{"formula": "Cu3 Ga5 Tb2(103) surface", "sg": "P-4m2, #115", "xc": "the study of adsorption in HSE06 (starting from r²SCAN's structures)", "remark": "on one of two sides that nearly tie", "E_ad of S using HSE06 [eV]": -2.042}
{"formula": "Pd3Ge", "sg": "I4/mcm", "case": "(101) surface, slab: large", "xc": "the study of adsorption in HSE06 (starting from r²SCAN's structures)", "E_ad of S using HSE06 [eV]": -0.808}